| Compound | Space group | Functional | Bulk modulus B_0 [GPa] |
|---|---|---|---|
| ZrTi4Mn | C2/m | PBEsol | 128 |
| Pt5Sn | C2/m | PBEsol | 246 |